First-principles data

The recoil ejection of Cu from the surface of initially clean Cu(100) surface with Cl at a coverage of 1.0 × 10¹⁴ cm⁻² (Cu launched straight out along the surface normal, E_recoil = 5.337 eV, 8×Cu-Cu + 1×Cu-Cl bonds, 1.67 Å under the highest atom, A = 1.01 nm², T = 0 K, one run) was studied in r²SCAN molecular dynamics, where its vertical rise Δz of Cu at 14.33 fs equals 0.57 Å, its vertical rise Δz of Cu at 26.5 fs equals 1.01 Å, its vertical rise Δz of Cu at 42.7 fs equals 1.53 Å, its vertical rise Δz of Cu at 60.83 fs equals 2.04 Å, its vertical rise Δz of Cu at 82.05 fs equals 2.55 Å and its vertical rise Δz of Cu at 107.79 fs equals 3.03 Å.